| Crystal | Space group | Method | Result |
|---|---|---|---|
| Sr8Mn3RuO16 | I4/mmm | HSE06 hybrid DFT | sizes of the largest moments within atomic spheres (Mn) 3.13 μB; sizes of the largest moments within atomic spheres (Ru) 1.61 μB; sizes of the largest moments within atomic spheres (O) 0.14 μB |
| CrPd12Cu3 | P4/mmm, #123 | r2SCAN meta-GGA | mean Bader charge (Cr) 1.05 e; mean Bader charge (Pd) -0.16 e; mean Bader charge (Cu) 0.31 e |
| Cu(OH)F | P21/c | r2SCAN+rVV10 | electron effective mass 5.50 m_e |
| FeRh5 | Cmmm, #65 | r2SCAN with spin–orbit coupling | magnetic anisotropy constant 0.72 MJ/m³; magnetic anisotropy energy 0.37 meV per magnetic atom |
| KLa5C2Cl10 | P21/c, #14 | r2SCAN+rVV10 | electron effective mass 24.00 m_e |
| Ag3TaS4 | P-43m, #215 | r2SCAN+rVV10 | electron density of states mass 0.57 m_e; effective density of conduction states at 300 K 1.1e+19 per cm³; distance to the next conduction band 0.49 eV; hole mass 0.83 m_e; hole density of states mass 2.2 m_e; effective density of valence states at 300 K 8.1e+19 per cm³ |
| Sc3AuN | R-3c, #167 | r2SCAN meta-GGA | nearest neighbours (Sc–N) 2.22 Å; nearest neighbours (Sc–Au) 2.75 Å |
| Ca7MgZn2 | I4/mmm, #139 | r2SCAN meta-GGA | nearest neighbours (Ca–Zn) 3.09 Å; nearest neighbours (Ca–Mg) 3.68 Å |